Calculated properties

Task: estimate the DFT (PBE) result for MgZnGe$_2$O$_4$ (Pm) (Pm atomic arrangement with 58% mixed pairs) (remark: doubtful: it includes the strain energy of another functional's geometry).
Answer: ΔE relative to the Pm ordered structure (50% unlike pairs) -55.44 meV/atom